r2SCAN gives Sn migration by the vacancy mechanism in OsAl (space group Pm-3m) (on Os's site, paired with a vacancy of Os) a Bader charge on Sn in the most stable configuration of -0.42 e, a μ(Sn) in the lowest-energy state of 0 μ_B, a defect relaxation volume in the ground state of 7.4 Å3, a closest Sn-Al contact in the lowest-energy structure of 2.73 Å and a closest Sn-Os contact in the lowest-energy structure of 2.85 Å. r2SCAN predicts that an added Sn atom in Ti3SiC2 (space group P63/mmc) (having taken the site of one Si, which it pushed off) has a QTAIM atomic charge q(Sn) of -0.72 e, a Sn site moment, m(Sn) of 0 μ_B, a V$_{rel}$ of 16.9 Å3, a closest Sn-Ti contact of 2.76 Å and a closest Sn-Si contact of 3.05 Å. r2SCAN gives a pair made of a F atom occupying an O lattice site and a K atom occupying a Sn lattice site in α-SnO (charge state 0) a q$_{Bader}$(Sn) averaged over 2 atoms 3.9 Å from the defect center of 1.32 e, a q$_{Bader}$(Sn) averaged over 2 atoms 4.7 Å from the defect center of 1.30 e, a Sn Bader charge (one atom, 4.8 Å from the defect center) of 1.31 e and a q$_{Bader}$(O) averaged over 2 atoms 5.2 Å from the defect center of -1.31 e. r2SCAN gives an additional tin atom in the amorphous Mo$_2$C matrix (starting positions at the largest voids, after relaxation, mean over sites) (remark: a learned potential made the glass) a Sn Bader charge in the transition state for the lowest-barrier migration hop of 0.11 e, a Bader atomic volume of Sn at the saddle point of the lowest-barrier jump of 18.0 Å3, a magnetic moment of Sn at the saddle point of the lowest-barrier hop of 0 μ_B and a minimum Sn–neighbour separation at the saddle point of the most facile hop of 2.43 Å. r2SCAN on r2SCAN+rVV10 geometries gives a Sn atom (bonded to 4 N, and to N of the surface) of intact adsorbed Sn(NMe2)4 on bare β-Si3N4(0001) (coverage 0.67 per nm²) (remark: the surface is metastable, as it has a lower form; less sure, as electrons probably drifted into a level that the hole pulls down) an atoms-in-molecules (AIM) charge on Sn with the core vacancy present and its charge counted of 2.28 e and a ΔN$_{Bader}$ of the adsorbate (core-hole state minus ground state, overestimates charge transfer) of 0.37. r2SCAN gives Be on Ga's site next to Sn on Ga's site in zinc-blende GaAs (space group F-43m) (charge 0, atom: Sn with 4 As at 2.60 to 2.61 Å, part of the defect) a ground-state q$_{Bader}$(Sn) of 0.80 e. r2SCAN gives an additional tin atom in the amorphous Pd$_{80}$Si$_{20}$ matrix (starting positions at the largest voids, after relaxation, mean over sites) (remark: a learned potential made the glass) a Sn Bader charge in the transition state for the lowest-barrier migration hop of 0.86 e, a Bader atomic volume of Sn at the saddle point of the lowest-barrier jump of 16.1 Å3, a magnetic moment of Sn at the saddle point of the lowest-barrier hop of 0 μ_B and a minimum Sn–neighbour separation at the saddle point of the most facile hop of 2.52 Å. r2SCAN on r2SCAN+rVV10 geometries predicts that a Sn atom (in C8H25N4Sn; bonded to 4 N, and to 2 O of the surface) of reacted Sn(NMe2)4 (turned into C8H25N4Sn (with H from the slab, on Hf and O)) on hydroxylated ($\bar{1}$11) facet of m-HfO$_2$ bearing 2.3 terminal and 2.3 bridging OH groups plus 2.3 adsorbed H$_2$O per nm² (at a coverage of 0.76/nm²) (remark: other products may be lower) has a ground-state partial charge on Sn from Bader analysis of 2.29 e, an atoms-in-molecules (AIM) charge on Sn with the core vacancy present and its charge counted of 2.50 e and a ΔN$_{Bader}$ of the adsorbate (core-hole state minus ground state, overestimates charge transfer) of 0.23.